DFT results

When LaCoO3 in Pnma is calculated with r2SCAN, the D_calc is 7.40 g/cm^3. In experiments on LaCoO3 (perovskite, R-3c), the density is 7.3 g/cm³ (from unit-cell volume).

When TiAl₈Sc₇F₄₈ in R3̄ is calculated with r2SCAN, the D_calc is 3.00 g/cm^3, the decomposition energy ΔE_d (compound minus competing phases) is 2 meV per atom and the cohesive energy is 5.65 eV/atom.